DFT results

* MgAl2B28 in #1: r²SCAN bandgap pressure coefficient αP -1.3 meV/GPa, calculated change in band gap per unit volumetric strain 0.25 eV, calculated logarithmic volume derivative of the minimum direct bandgap -0.66 eV, bulk modulus of elasticity 194 GPa
* Mg4VRh5 in #123: r²SCAN n(V 3d) per atom summed over filled states 3.7, occupied V 3d band centre relative to EF -2.74 eV, n(Rh 4d) per atom summed over filled states 8.7, occupied Rh 4d band centre relative to EF -2.28 eV
* LaIrAsO in #129: r²SCAN reflectance trough wavelength 400 nm, reflectance at the local minimum of the reflection spectrum 29 %
* Zr2Ir2BiAs in Pm: r²SCAN closest Zr–Ir contact distance 2.60 angstrom, closest Ir–As contact distance 2.63 angstrom, closest Ir–Bi contact distance 2.73 angstrom
* YPd6Sn in #123: r²SCAN ε″ (interband, 3 eV) 15, ε″ (interband, 5 eV) 8.3
* BaPdIrO6 in #149: r²SCAN 11 component of the elastic stiffness tensor in Voigt notation 176 GPa, 12 component of the elastic stiffness tensor in Voigt notation 95.4 GPa, 13 component of the elastic stiffness tensor in Voigt notation 64.1 GPa, 33 component of the elastic stiffness tensor in Voigt notation 114 GPa, 44 component of the elastic stiffness tensor in Voigt notation 34.3 GPa, 15 component of the elastic stiffness tensor in Voigt notation -13.1 GPa
* Ce4Ga2O4S5 in #1: r²SCAN average Bader volume per Ce atom 17.2 Å3, average Bader volume per Ga atom 17.8 Å3, average Bader volume per O atom 11.6 Å3, average Bader volume per S atom 26.2 Å3
* Ti6PdAu in #200: r²SCAN atomic volume 16.3 A^3/atom